First-principles data

* α-cristobalite SiO2(101) surface with 4.9 single silanols/nm², etch step (*O)3SiF + HF(g) → (*O)2SiF2 + *OH (HF breaking the Si-O back bond; biaxially strained by +4%), 1.76 nm² supercell: r²SCAN+rVV10 r(Si–F) (newly formed bond, product) 1.58 Å, r(O–H) (newly formed bond, product) 0.96 Å